Simulation summary

luzonite Ga3AlAs4, tungsten in an interstitial position (W_{i}), ordered structure, atoms exchanged with the bulk elements
functional: HSE06 hybrid DFT
remark: a lower state may be missing; a hybrid suits this metal reservoir poorly; not checked against measurements
formation energy with Fermi level in mid gap: 4.72 eV
most stable charge with Fermi level in mid gap: 1 e
formation energy with Fermi level at valence band top (charge +3): 3.40 eV
formation energy with Fermi level at valence band top (charge +2): 3.41 eV
formation energy with Fermi level at valence band top (charge +1): 3.89 eV
formation energy with Fermi level at valence band top (charge 0): 4.84 eV

monoclinic GaAl7N8 (Cm), palladium in an interstitial position (Pd_{i}), ordered structure, atoms exchanged with the bulk elements
functional: HSE06 hybrid DFT
remark: a lower state may be missing; not converged with the cell's size; a hybrid suits this metal reservoir poorly; not checked against measurements
formation energy with Fermi level in mid gap: 6.57 eV
most stable charge with Fermi level in mid gap: 0.00 e
formation energy with Fermi level at valence band top (charge 0): 6.57 eV

zinc-blende ZnS, palladium in an interstitial position (Pd_{i}), μi = μi(pure element) for every species
functional: HSE06 hybrid DFT
remark: a lower state may be missing; a hybrid suits this metal reservoir poorly; not checked against measurements
formation energy with Fermi level in mid gap: 1.63 eV
most stable charge with Fermi level in mid gap: 0.00 e
formation energy with Fermi level at valence band top (charge +2): 0.59 eV
formation energy with Fermi level at valence band top (charge +1): 0.70 eV
formation energy with Fermi level at valence band top (charge 0): 1.63 eV

rhombohedral Sb2Te3 (R-3m), interstitial Mn, with the pure elements as reservoirs
functional: rev-vdW-DF2 with HSE06 band edges
remark: an unsure finite-size correction; a lower state may be missing; not checked against measurements
formation energy with Fermi level in mid gap: 0.81 eV
most stable charge with Fermi level in mid gap: 2 e

rutile GeO2 (P42/mnm), interstitial Fe, with the pure elements as reservoirs
functional: r2SCAN with HSE06 band edges
remark: a lower state may be missing; not checked against measurements
formation energy with Fermi level in mid gap: 2.29 eV
most stable charge with Fermi level in mid gap: 2 e

ordered Ga0.875Al0.125As (F-43m, #216), Br atom occupying an As lattice site, ordered alloy, 16e, Ga×4 at 2.46 Å on average, atoms exchanged with elemental reservoirs
functional: rev-vdW-DF2 with HSE06 band edges
remark: not checked against measurements
formation energy with Fermi level in mid gap: 1.15 eV
most stable charge with Fermi level in mid gap: 2 e

Aurivillius-phase SrBi2Ta2O9 (Cmc2_1), chromium in an interstitial position (Cr_{i}), μi = μi(pure element) for every species
functional: r2SCAN with HSE06 band edges
remark: a lower state may be missing; not checked against measurements
formation energy with Fermi level in mid gap: -2.54 eV
most stable charge with Fermi level in mid gap: 4 e

B1 PbSe, zirconium dopant on a lead site (Zr_{Pb}), μi = μi(pure element) for every species
functional: r2SCAN+rVV10 with HSE06 band edges
remark: not checked against measurements
formation energy with Fermi level in mid gap: -2.34 eV
most stable charge with Fermi level in mid gap: 2 e

1T-HfS2 (P-3m1), gadolinium dopant on a hafnium site (Gd_{Hf}), μi = μi(pure element) for every species
functional: r2SCAN+rVV10 with HSE06 band edges
remark: the guest's 4f shell is frozen; not checked against measurements
formation energy with Fermi level in mid gap: 0.11 eV
most stable charge with Fermi level in mid gap: -1 e

In3AlAs4 (P-43m), Au on In's site, an ordered alloy, with the pure elements as reservoirs
functional: HSE06 hybrid DFT
remark: not checked against measurements
formation energy with Fermi level in mid gap: 2.10 eV
most stable charge with Fermi level in mid gap: 0.00 e
formation energy with Fermi level at valence band top (charge 0): 2.10 eV
formation energy with Fermi level at valence band top (charge -1): 2.65 eV
formation energy with Fermi level at valence band top (charge -2): 3.62 eV

inverse spinel Zn2SnO4 (P4_122), tantalum dopant on a zinc site (Ta_{Zn}), Wyckoff 4a site with 6 O neighbours, mean distance 2.13 Å, chemical potentials set to the elemental phases
functional: r2SCAN with HSE06 band edges
remark: a lower state may be missing; an unsure finite-size correction; not checked against measurements
formation energy with Fermi level in mid gap: -4.93 eV
most stable charge with Fermi level in mid gap: 3 e

2H-MoSe2, lithium dopant on a molybdenum site (Li_{Mo}), μi = μi(pure element) for every species
functional: r2SCAN+rVV10 with HSE06 band edges
remark: not checked against measurements
formation energy with Fermi level in mid gap: 3.33 eV
most stable charge with Fermi level in mid gap: -1 e

orthorhombic PbZrO3, boron dopant on a zirconium site (B_{Zr}), μi = μi(pure element) for every species
functional: r2SCAN with HSE06 band edges
remark: not checked against measurements
formation energy with Fermi level in mid gap: 5.03 eV
most stable charge with Fermi level in mid gap: -1 e

stibnite Sb2S3 (Pnma), potassium in an interstitial position (K_{i}), μi = μi(pure element) for every species
functional: r2SCAN+rVV10 with HSE06 band edges
remark: a lower state may be missing; not converged with the cell's size; not checked against measurements
formation energy with Fermi level in mid gap: -1.16 eV
most stable charge with Fermi level in mid gap: 1 e

zinc-blende AlSb, rhenium dopant on an aluminum site (Re_{Al}), μi = μi(pure element) for every species
functional: HSE06 hybrid DFT
remark: a hybrid suits this metal reservoir poorly; not checked against measurements
formation energy with Fermi level in mid gap: 3.90 eV
most stable charge with Fermi level in mid gap: 0.00 e
formation energy with Fermi level at valence band top (charge +1): 3.65 eV
formation energy with Fermi level at valence band top (charge 0): 3.90 eV
formation energy with Fermi level at valence band top (charge -1): 5.29 eV

HfZrO4 (P-1), potassium dopant on a zirconium site (K_{Zr}), ordered structure, atoms exchanged with the bulk elements
functional: HSE06 hybrid DFT
remark: a hybrid suits this metal reservoir poorly; not checked against measurements
formation energy with Fermi level in mid gap: 9.40 eV
most stable charge with Fermi level in mid gap: -3 e
formation energy with Fermi level at valence band top (charge +1): 12.02 eV
formation energy with Fermi level at valence band top (charge 0): 12.92 eV
formation energy with Fermi level at valence band top (charge -1): 14.28 eV
formation energy with Fermi level at valence band top (charge -3): 17.57 eV

monoclinic ScAl7N8 (Cm), lithium in an interstitial position (Li_{i}), ordered structure, atoms exchanged with the bulk elements
functional: r2SCAN with HSE06 band edges
remark: a lower state may be missing; not checked against measurements
formation energy with Fermi level in mid gap: 0.59 eV
most stable charge with Fermi level in mid gap: 1 e

Al4Sb3As (P-43m), interstitial Ag, an ordered alloy, with the pure elements as reservoirs
functional: rev-vdW-DF2 with HSE06 band edges
remark: a lower state may be missing; not checked against measurements
formation energy with Fermi level in mid gap: 1.10 eV
most stable charge with Fermi level in mid gap: 1 e

tetragonal GaAlSb2 (P-4m2), erbium dopant on a gallium site (Er_{Ga}), ordered structure, atoms exchanged with the bulk elements
functional: r2SCAN+rVV10 with HSE06 band edges
remark: the guest's 4f shell is frozen; not checked against measurements
formation energy with Fermi level in mid gap: -0.19 eV
most stable charge with Fermi level in mid gap: 0.00 e

cubic Al8SbAs7 (F-43m), bismuth dopant on an antimony site (Bi_{Sb}), ordered structure, atoms exchanged with the bulk elements
functional: rev-vdW-DF2 with HSE06 band edges
remark: not checked against measurements
formation energy with Fermi level in mid gap: 0.71 eV
most stable charge with Fermi level in mid gap: 0.00 e

FeSi-type RuSi, silver in an interstitial position (Ag_{i}), μi = μi(pure element) for every species
functional: HSE06 hybrid DFT
remark: an unsure finite-size correction; a lower state may be missing; not checked against measurements
formation energy with Fermi level in mid gap: 7.19 eV
most stable charge with Fermi level in mid gap: 0.00 e
formation energy with Fermi level at valence band top (charge 0): 7.19 eV
formation energy with Fermi level at valence band top (charge -1): 7.68 eV

cubic MgZn3Se4 (P-43m), scandium dopant on a zinc site (Sc_{Zn}), ordered structure, atoms exchanged with the bulk elements
functional: HSE06 hybrid DFT
remark: a lower state may be missing; a hybrid suits this metal reservoir poorly; not checked against measurements
formation energy with Fermi level in mid gap: -1.82 eV
most stable charge with Fermi level in mid gap: 1 e
formation energy with Fermi level at valence band top (charge +1): -3.14 eV

Ga3AlP4 (P-43m), Ge on Al's site, an ordered alloy, with the pure elements as reservoirs
functional: HSE06 hybrid DFT
remark: not checked against measurements
formation energy with Fermi level in mid gap: 1.57 eV
most stable charge with Fermi level in mid gap: 1 e
formation energy with Fermi level at valence band top (charge +1): 0.42 eV
formation energy with Fermi level at valence band top (charge 0): 2.62 eV

tetragonal MgZnSe2 (P-4m2), silicon dopant on a selenium site (Si_{Se}), ordered structure, atoms exchanged with the bulk elements
functional: rev-vdW-DF2 with HSE06 band edges
remark: not checked against measurements
formation energy with Fermi level in mid gap: 4.36 eV
most stable charge with Fermi level in mid gap: 0.00 e

tetragonal Al2SbAs (P-4m2), tungsten dopant on an aluminum site (W_{Al}), ordered structure, atoms exchanged with the bulk elements
functional: rev-vdW-DF2 with HSE06 band edges
remark: not checked against measurements
formation energy with Fermi level in mid gap: 3.97 eV
most stable charge with Fermi level in mid gap: 1 e

alpha-As2Te3 (C2/m), gadolinium dopant on an arsenic site (Gd_{As}), at the 4i position with 3 Te nearest neighbours, average bond length 2.67 Å, with elemental reservoirs
functional: r2SCAN+rVV10 with HSE06 band edges
remark: a lower state may be missing; the guest's 4f shell is frozen; not checked against measurements
formation energy with Fermi level in mid gap: -3.63 eV
most stable charge with Fermi level in mid gap: 0.00 e

cubic InAl3P4 (P-43m), iron dopant on an indium site (Fe_{In}), ordered structure, atoms exchanged with the bulk elements
functional: HSE06 hybrid DFT
remark: a hybrid suits this metal reservoir poorly; not checked against measurements
formation energy with Fermi level in mid gap: 0.72 eV
most stable charge with Fermi level in mid gap: -1 e
formation energy with Fermi level at valence band top (charge 0): 0.91 eV
formation energy with Fermi level at valence band top (charge -1): 1.93 eV

tetragonal BaTiO3 (P4mm), interstitial Mn, with the pure elements as reservoirs
functional: rev-vdW-DF2 with HSE06 band edges
remark: the perfect host is probably unstable at 0 K; a lower state may be missing; not checked against measurements
formation energy with Fermi level in mid gap: 0.18 eV
most stable charge with Fermi level in mid gap: 3 e

bixbyite Dy2O3, argon in an interstitial position (Ar_{i}), μi = μi(pure element) for every species
functional: rev-vdW-DF2 with HSE06 band edges
remark: a lower state may be missing; the guest's 4f shell is frozen; not checked against measurements
formation energy with Fermi level in mid gap: 3.85 eV
most stable charge with Fermi level in mid gap: 0.00 e

InAlP2 (P-4m2), Si on Al's site, with the pure elements as reservoirs
functional: rev-vdW-DF2 with HSE06 band edges
remark: not checked against measurements
formation energy with Fermi level in mid gap: 1.33 eV
most stable charge with Fermi level in mid gap: 1 e

rhombohedral ZnInGaO4 (R3m), phosphorus dopant on an oxygen site (P_{O}), Wyckoff 3a site with 3 Ga neighbours, mean distance 1.91 Å, chemical potentials set to the elemental phases
functional: rev-vdW-DF2 with HSE06 band edges
remark: a lower state may be missing; an unsure finite-size correction; not checked against measurements
formation energy with Fermi level in mid gap: 2.14 eV
most stable charge with Fermi level in mid gap: 5 e

fluorite CaF2, chromium in an interstitial position (Cr_{i}), μi = μi(pure element) for every species
functional: rev-vdW-DF2 with HSE06 band edges
remark: a lower state may be missing; an unsure finite-size correction; not checked against measurements
formation energy with Fermi level in mid gap: 2.97 eV
most stable charge with Fermi level in mid gap: 2 e